Simulation summary

| Formula | Space group | Functional | Theoretical E_CBM − E_VBM in the gapped spin channel [eV] |
|---|---|---|---|
| Li3U3S8 | R-3m | DFT-r2SCAN | 2.63 |
| GdNi7O12 | Im-3 | r²SCAN+U | 2.02 |
| Rb3MnNp2Te6 | C2/m | r²SCAN+rVV10 | 2.10 |
| AgMoBr6 | R-3 | r²SCAN+U+rVV10 | 2.94 |
| Ag2CrBr6 | P-1 | r²SCAN+U+rVV10 | 2.92 |
| K3SrEu2O6 | C2/m | DFT-r2SCAN | 5.00 |
| NaMnUSe4 | Imma | r²SCAN+rVV10 | 2.14 |
| La4Ni3FeO12 | P-1 | r²SCAN+U | 2.62 |
| Ra2PtCmO6 | Fm-3m | DFT-r2SCAN | 2.87 |
| NiMn2S4 | C2/m | DFT-r2SCAN | 0.84 |
| Am2Ti3O8 | C2/m | r²SCAN+U | 4.03 |
| RbPu2S6 | Immm | r²SCAN+rVV10 | 2.35 |
| SrLa2Co3O9 | P-1 | r²SCAN+U | 1.84 |
| CaCrCuAs2 | I-4m2 | DFT-r2SCAN | 0.48 |
| Ba3Pt2O9 | R-3c | DFT-r2SCAN | 2.61 |
| Rb5Pu3O12 | P-62m | DFT-r2SCAN | 2.01 |
| Rb3Ru2O8 | R-3m | DFT-r2SCAN | 3.13 |
| Ag6ReF12 | R-3 | DFT-r2SCAN | 1.97 |
| Na3Cr3NbS8 | R-3m | DFT-r2SCAN | 1.45 |
| LaMn4Se8 | R-3m | r²SCAN+rVV10 | 1.14 |
| Cs2NaPa3S8 | R3m | r²SCAN+rVV10 | 2.78 |
| GdN (gadolinium(III) nitride) | Fm-3m | DFT-r2SCAN | 1.34 |
| BiZrIrO6 | P-31c | DFT-r2SCAN | 2.63 |
| K4NaPa3Se8 | R-3m | r²SCAN+rVV10 | 2.73 |
| AgRh2F12 | P-1 | r²SCAN+rVV10 | 2.96 |
| Bi3SiO7 | P63 | DFT-r2SCAN | 3.76 |
| Heusler Co2TiSn | Fm-3m | DFT-r2SCAN | 1.11 |
| RbCu4Br7 | Pmn21 | r²SCAN+rVV10 | 3.21 |
| CsK2(CO3)2 | C2/m | DFT-r2SCAN | 4.84 |
| BiPdF6 | Fm-3m | DFT-r2SCAN | 2.17 |
| La3NiWO6S3 | P63/m | DFT-r2SCAN | 0.83 |
| Sr6Ca2Mn3Fe5O24 | P2 | r²SCAN+U | 1.10 |